Calculated properties

CaBe2As2 (P-3m1); r2SCAN; ΔHf: -0.76 eV per atom
Cs2PtAs2 (Cmcm); r2SCAN; ΔHf: -0.66 eV per atom